Calculated properties

CaF2 (space group Fm-3m), interstitial O / r²SCAN (remark: the guest may have taken a host atom's site) / nearest-neighbour distance d_NN of O (neighbour: F), charge -1 2.14 angstrom / nearest-neighbour distance d_NN of O (neighbour: Ca), charge -2 2.17 angstrom